DFT results

Calculations on a Sb-for-Ga substitution (Sb_Ga) in ordered Ga₀.₁₂₅Al₀.₈₇₅N [Cm, monoclinic] (ordered alloy) with r²SCAN yield a Sb local moment for q = -1 (PAW sphere) of 0.19 Bohr magnetons.